Simulation summary

LiLuPtSn in F-43m, #216 by SG4 => hole eff. mass (directional harmonic avg.) 0.245 m0, Voigt–Reuss–Hill shear modulus 62.49 GPa, Young's modulus (Voigt–Reuss–Hill average) 157.8 GPa, elastic tensor component C11 161.3 GPa, elastic tensor component C12 85.44 GPa
TaNb3B4 in Cm, #8 by DFT (PBEsol) => cell volume per atom 11 Å3/atom
Ta2VCN2 in Cm, #8 by PET-MAD-S 1.6 (machine-learned potential) (remark: without LO-TO splitting) => highest phonon wavenumber at q = 0 (without LO–TO splitting) 651 cm^-1
BaNiZnAl2 in I4mm, #107 by DFT (PBEsol) => cell volume per atom 20 Å3/atom
In4PAsSb2 in R3m, #160 by PET-OMAD-S (machine-learned potential) => ΔEf -0.1 eV atom⁻¹
beta-TeO3 by DFT (r2SCAN) => Voigt–Reuss–Hill shear modulus 117.5 GPa, Young's modulus (Voigt–Reuss–Hill average) 263.0 GPa, elastic tensor component C11 235.1 GPa, elastic tensor component C12 -19.59 GPa, elastic tensor component C13 93.56 GPa, elastic tensor component C33 302.0 GPa
ZnRh2In in Fm-3m, #225 by CHGNet 0.3.0 (machine-learned potential) => cell volume per atom 15 Å3/atom
InGa3N3Sb in Pm by DFT (PBEsol) (remark: doubtful) => near-Fermi-level density of states (DOS, window half-width ≈ 0.2 eV) 0.233 states/eV per atom
CaGeF6 in Fm-3m, #225 by hybrid DFT (HSE06) => ΔEf -3.2 eV atom⁻¹
Hf3TiIr4 in Imm2 by DFT (r2SCAN) (remark: without LO-TO splitting) => highest phonon wavenumber at q = 0 (without LO–TO splitting) 242 cm^-1
8H-ZnS in P63mc by DD-RSH-CAM => calculated direct gap Eg,dir 4.098 eV; vs measured: band gap 3.83 eV (8H)
Sr2Y2LiAgSe6 in Amm2, #38 by DFT (PBEsol) (remark: without LO-TO splitting) => highest phonon wavenumber at q = 0 (without LO–TO splitting) 399 cm^-1